Simulation summary

Ni2Pd3Cu3 (P4mm), double counting: fixed, bands: r2scan, kelvin: 600
functional: r²SCAN+DMFT at 600 K with a fixed double counting
relative DMFT spectral weight of the magnetic ions at the poorer gap edge (taken as 0 for no gap or a gap set by a wide band): 0.00 %

FeCoNi₂B₂ (No. 111), double counting: fixed, bands: r2scan, kelvin: 600
functional: r²SCAN+DMFT at 600 K with a fixed double counting
relative DMFT spectral weight of the magnetic ions at the poorer gap edge (taken as 0 for no gap or a gap set by a wide band): 0.00 %

TiCrGe (No. 62), double counting: fixed, bands: pbesol, kelvin: 600
functional: PBEsol+DMFT at 600 K with a fixed double counting
relative DMFT spectral weight of the magnetic ions at the poorer gap edge (taken as 0 for no gap or a gap set by a wide band): 0.00 %

Ca2HfCrC2N2 (P63/mmc), double counting: fixed, bands: r2scan, kelvin: 600
functional: r²SCAN+DMFT at 600 K with a fixed double counting
relative DMFT spectral weight of the magnetic ions at the poorer gap edge (taken as 0 for no gap or a gap set by a wide band): 0.00 %